Simulation summary

ScRh$_2$Sb (space group Fm$\bar{3}$m, #225); DFT-r2SCAN; mean Bader basin volume V$_{Bader}$ of Sc 9.9 Å^3; mean Bader basin volume V$_{Bader}$ of Rh 18.6 Å^3; mean Bader basin volume V$_{Bader}$ of Sb 19.0 Å^3
RhInSn (space group F$\bar{4}$3m, #216); DFT-r2SCAN; mean Bader basin volume V$_{Bader}$ of Rh 21.4 Å^3; mean Bader basin volume V$_{Bader}$ of In 19.4 Å^3; mean Bader basin volume V$_{Bader}$ of Sn 22.1 Å^3